Calculated properties

Task: estimate the DFT-r2SCAN result for the (100) surface of tetragonal Ba4Zr3O10 [I4/mmm] (outermost layer Ba4Zr3O10, subsurface Ba4Zr3O10).
Answer: surface energy γ 1.1 J m-2

Task: estimate the DFT-r2SCAN result for a neutral Au vacancy in orthorhombic Sr2AuN [Cmcm] (in the gold-rich limit).
Answer: formation energy before geometry optimization 0.81 eV and change in total magnetic moment 0.0 Bohr magnetons

Task: estimate the r²SCAN+rVV10 result for a random alloy of CuGaTe1.25Se0.75 [I-42d].
Answer: enthalpy of mixing 17.5 meV per atom, alloy interaction parameter 0.149 eV per shared site, ρ 5.89 g/cm³ and volume expansion relative to Vegard's rule 0.1 %

Task: estimate the r²SCAN with HSE06 band edges result for an Ag interstitial in monoclinic AgZnPO4 [P21/c].
Answer: (+1/0) CTL above the VBM 2.76 eV, (+1/0) CTL below the CBM 0.83 eV, (0/-1) CTL above the VBM 2.89 eV and (0/-1) CTL below the CBM 0.70 eV